Simulation summary

tetragonal AgHfPd2 in P4/mmm; MACE-MPA-0 (machine-learned potential); lowest zone-centre optic mode frequency (negative when imaginary): 89.01 cm^-1
rhombohedral LuO2Sc in R-3m; DFT (PBEsol); lowest zone-centre optic mode frequency (negative when imaginary): 126.6 cm^-1
trigonal Ag2CsFrTe2 in P-3m1; DFT (r2SCAN); lowest zone-centre optic mode frequency (negative when imaginary): 34.28 cm^-1
trigonal FePdRe in P3m1; hybrid DFT (HSE06) (remark: not the ground state; doubtful); lowest zone-centre optic mode frequency (negative when imaginary): 76.08 cm^-1
cubic CsH6LuRu in F-43m; DFT (PBEsol); lowest zone-centre optic mode frequency (negative when imaginary): -215.0 cm^-1; relative permittivity ε_r (electronic contribution, averaged over directions): 5.970; static refractive index n(0) averaged over directions: 2.443; refractive index difference n_e − n_o: 0.000
hexagonal caesium magnesium bromide (CsMgBr3) in P6_3/mmc; vdW-DF3-opt1; lowest zone-centre optic mode frequency (negative when imaginary): 37.13 cm^-1
tetragonal GeN4Sc2Zn in I-4, (110) in-plane biaxial strain of +2.4%; DFT (r2SCAN); lowest zone-centre optic mode frequency (negative when imaginary): 169.4 cm^-1; relative permittivity ε_r (electronic contribution, averaged over directions): 6.125; static refractive index n(0) averaged over directions: 2.475
trigonal palladium diselenide (PdSe2) in P-3m1, same cell size and shape as PdTe2; vdW-DF2; lowest zone-centre optic mode frequency (negative when imaginary): 93.76 cm^-1
cubic In4Ni3Pd in Im-3m; hybrid DFT (HSE06); lowest zone-centre optic mode frequency (negative when imaginary): 65.35 cm^-1
tetragonal Ba2LiNTe in P4/mmm; PET-OMAD-S (machine-learned potential); lowest zone-centre optic mode frequency (negative when imaginary): 23.04 cm^-1
monoclinic N2O2S2Se in C2/c, pressurized to 2 GPa; rVV10; lowest zone-centre optic mode frequency (negative when imaginary): 48.70 cm^-1
orthorhombic NTi3 in Cmmm; DFT (PBEsol); lowest zone-centre optic mode frequency (negative when imaginary): 183.2 cm^-1; λ_e-ph: 0.314; electron mean free path λ (300 K): 5.610 nm